Calculated properties

When Co4NiAl5 intermetallic (P4/m) is calculated with SevenNet-0 (machine-learned potential), the volume is 12 Å³ per atom.